single Ca atom on freestanding pristine monolayer 1H-WSe2 | HSE06+rVV10 on r2SCAN+rVV10 geometries (remark: the same calculation in r2SCAN+rVV10 missed its lab check) | binding energy (at its deepest site, against the free atom, positive if bound) 0.75 eV | energy relative to the free atom (at the transition state for passing through) 3.62 eV